Computed values

Compound  Space group  Theory  Remark  RPBE dissociative adsorption energy of N2 (adjacent fragments) [eV]
NTi3Zn2(221) surface  P4132, No. 213  RPBE  on the Zn side of (221), next to Ti  -3.92